[a mean-field microkinetic model on r2SCAN+rVV10//rev-vdW-DF2 (worse than guessing on published processes)] Ir thermal ALD on Ir(111) with IrH(PF3)4 as the precursor and CH3CH2OH as the co-reactant, doses: 10 Pa for 2 s then 100 Pa for 10 s, with 5 s purges (remark: this model missed its lab check; self-limited growth, with solid C favoured; the precursor alone deposits more if its residues can form a compound; growth that counts as self-limited may still rise with the dose): net Ir growth per cycle (400 °C) = 0.52 atoms/nm²